First-principles data

Hf3IrMn2 (101) in P4/mmm, no. 123, 12.0 Å film
functional: LDA
WF: 3.38 eV

Co2CuNi (100) in I-4m2, no. 119, 5.3 Å film
functional: HSE06
electronic density of states near the Fermi level (within about 0.2 eV): 0.219 states/eV per atom
maximum atom-resolved spin moment: 2.308 μ_B

ordered InCl0.25I0.75 in Cmmm, no. 65, neutral In vacancy defect (VIn) (next to 2 Cl and 4 I), 32-atom cell, from the pure elements
functional: r2SCAN+rVV10
remark: doubtful: the cell's symmetry or starting geometry may have kept it from a lower structure
formation energy E_f: 0.54 eV

LaPdGaN in P4/nmm, neutral Pd vacancy, 32-atom cell, from the pure elements
functional: HSE06
remark: doubtful: it includes the strain energy of another functional's geometry
formation energy E_f: 2.26 eV